First-principles data

Within transition-state theory on HSE06-D3(BJ)//r2SCAN+rVV10, the reaction [C6H6O3P]* + HfCl4 → Cl* + [C6H6O3P]HfCl3* at a full inhibitor layer of phenylphosphonic acid (bound by PhPO3H2 + OH* → PC6H5O3* + H* + H2O; 3.3 per nm²) on a-HfO2 with a surface OH coverage of 6.7 per nm² (1.19 nm² surface unit cell, gas-phase pressure of 10 Pa) (remark: not checked against measurements; from a constrained structure, not a true saddle; one patch of a glass that a learned potential made; the top may be a constrained point on the way into the layer; the top of the way in, as none of the reaction's own was located; with estimated vibrations) is found to have an activation energy of the reaction from the adsorbed state, from the local Arrhenius slope at 250 °C of 0.64 eV, a common logarithm of the forward reaction rate coefficient (per second, from the adsorbed state) at 250 °C of 7.3 and a log₁₀ of the forward reaction rate per surface site (s⁻¹) at 250 °C, back reaction ignored of 3.9.

The reaction Si(OH)(OtBu)3 → C12H27O4Si* + H* (by O-H scission; Si(OH)(OtBu)3 = tris(tert-butoxy)(hydroxy)silane) at a full inhibitor layer of (dimethylamino)trimethylsilane (bound by SiMe3(NMe2) + H* → SiC3H9* + C2H7N; 2.8 per nm²), less one molecule per cell, on a-SiO2 with a surface OH coverage of 4.1 per nm² (surface cell area 1.45 nm²) was studied in ωB97M-V//r2SCAN+rVV10 (remark: not checked against measurements; one patch of a glass that a learned potential made; the slab has a lower form), where its apparent activation energy relative to the separated reactants equals 0.63 eV, its activation energy Ea referenced to the adsorbed state equals 1.67 eV, its change in transition-state energy on inhibition, inhibited minus uninhibited, most favourable site on each surface equals 0.89 eV and its reaction energy before product desorption, relative to the separated reactants equals -1.21 eV.